DFT results

formula  space group  system  method  remark  result
CaZnAs  C2/m  (010) surface, 10.5 Å film  DFT-LDA  -  electron affinity 3.32 eV
Pb4MgSe5(110) surface  #12  slab thickness = 12.0 Å  WC  -  ionization potential 4.70 eV
Sn2Zn2CaSr(11-20) surface  #156  slab thickness = 9.3 Å  vdW-DF2  doubtful: it includes the strain energy of another functional's geometry  surface energy 0.72 J/m2
HfZrTi2S8  P-1  -  HSE06+D3  -  density 4.070 g/cm³; mean distance to the nearest neighbour 2.444 Å; lattice constant a 6.874 Å; lattice constant b 6.894 Å; lattice constant c 7.037 Å; mean distance from Zr to its 6 nearest neighbours 2.532 Å
Al3InPd4La2  #21  neutral v_{Al} center (5-fold site), 30-site supercell  DFT (PBEsol)  -  density of states within about 0.4 eV of the Fermi level 0.642 states/eV per atom
Ga4AlAsSb4  Cm  -  DFT (PBEsol)  without LO-TO splitting  highest zone-center phonon 337 cm-1
Ti3GaCN  P-3m1  -  DFT (PBEsol)  -  density of states within about 0.4 eV of the Fermi level 0.397 states/eV per atom
Mg5Zr2Ta2  Immm  -  DFT (r2SCAN)  -  density 5.757 g/cm³; mean distance to the nearest neighbour 2.927 Å; lattice constant a 3.689 Å; lattice constant b 10.15 Å; lattice constant c 10.26 Å; mean distance from Zr to its 12 nearest neighbours 3.117 Å
MgH4O2At2  C2/m  neutral At vacancy, 36-atom cell, from the pure elements  DFT (r2SCAN)  -  formation energy 3.64 eV
Pb3ScBa4O12  #229  In_{Pb} center, 1 out of 6  DFT (PBEsol)  -  substitution energy -0.31 eV
TaNi6Ga  P4/mmm  neutral Ta vacancy, 32-atom cell, from the pure elements  optPBE-vdW  doubtful: it includes the strain energy of another functional's geometry  formation energy 2.97 eV
Mn3Rb2S4  #12  neutral v_{Mn} center (site 1 of 2), 36-site supercell  DFT (PBEsol)  not the ground state  net spin moment of the cell 53 μB; largest spin moment on one atom 4.177 μB